Simulation summary

PW6B95-D3(BJ)//ωB97X-D3(BJ) gives the gas-phase ligand transfer Nb(N(CH$_3$)$_2$)5 + BH$_3$ -> NbH(N(CH$_3$)$_2$)4 + BH$_2$N(CH$_3$)$_2$ (remark: not checked against measurements) an enthalpy of reaction at 298 K of -105.9 kJ/mol.
r²SCAN-D4//ωB97X-D3(BJ) predicts that the gas-phase oxidative addition Pt(CH3)2(cod) + SiH2Cl2 → Pt(SiH2Cl)(CH3)2(cod)Cl (cod: 1,5-cyclooctadiene) (remark: the same calculation in ωB97M-V missed its lab check on transition metals' reaction enthalpies) has an enthalpy of reaction at 298 K of 29.0 kJ/mol.
r²SCAN-D4//ωB97X-D3(BJ) predicts that the gas-phase insertion pathway from RuOF$_4$ + SiF$_2$ to RuO(SiF$_3$)F$_3$ (remark: the same calculation in ωB97M-V missed its lab check on transition metals' reaction enthalpies; a species has a lower, rearranged form) has an enthalpy of reaction at 298 K of -351.0 kJ/mol.
PW6B95-D3(BJ)//ωB97X-D3(BJ) predicts that the oxidative addition PtCl2(CO)(g) + HF(g) → PtHCl2F(CO)(g) (remark: the same calculation in ωB97M-V missed its lab check on transition metals' reaction enthalpies; a species has a lower, rearranged form) has an enthalpy of reaction at 298 K of 67.1 kJ/mol.
PW6B95-D3(BJ)//ωB97X-D3(BJ) predicts that the oxidative addition reaction IrH(PF$_3$)$_3$ + NH$_3$ → IrH$_2$(NH$_2$)(PF$_3$)$_3$ in the gas phase (remark: the same calculation in ωB97M-V missed its lab check on transition metals' reaction enthalpies; a species has a lower, rearranged form; strong spin-orbit coupling is left out; the path may end in a higher isomer of the product; a species is a high-lying triplet, not what would really form) has an enthalpy of reaction at 298 K of 233.8 kJ/mol.
PW6B95-D3(BJ)//ωB97X-D3(BJ) gives gas-phase ligand exchange between NiCl$_2$ and Ga(CH$_3$)$_3$ to form Ni(CH$_3$)Cl and Ga(CH$_3$)$_2$Cl (remark: not checked against measurements) an enthalpy of reaction at 298 K of 7.8 kJ/mol.
ωB97M-V//ωB97X-D3(BJ) gives gas-phase ligand exchange between TaH$_2$Br$_3$ and BH$_3$ to form TaH$_3$Br$_2$ and BH$_2$Br (remark: not checked against measurements) an enthalpy of reaction at 298 K of 58.6 kJ/mol, a Gibbs free energy of reaction at 100 °C and 1 bar of 47.9 kJ/mol, a Gibbs free energy of reaction at 200 °C and 1 bar of 44.5 kJ/mol, a Gibbs free energy of reaction at 300 °C and 1 bar of 40.9 kJ/mol and a Gibbs free energy of reaction at 400 °C and 1 bar of 37.3 kJ/mol.
CCSD(T)//ωB97X-D3(BJ) predicts that the gas-phase reaction SnClF$_3$ + HF → SnF$_4$ + HCl has an enthalpy of reaction at 298 K of 37.9 kJ/mol.